Simulation summary

DD-RSH-CAM run on beta-Si3N4, Ag dopant on a Si site finished: ZPL for capture of a valence-band hole (initial charge state -3) = 3.84 eV, lattice relaxation energy for hole capture by the -3 charge state = 0.82 eV, average phonon energy for hole capture in charge state -3 = 88 meV, lower bound on the Huang–Rhys factor S for hole capture in charge state -3 = 9.3, classical hole capture barrier (q = -3) = 2.79 eV, PL peak position for radiative hole capture by the -3 charge state = 3.02 eV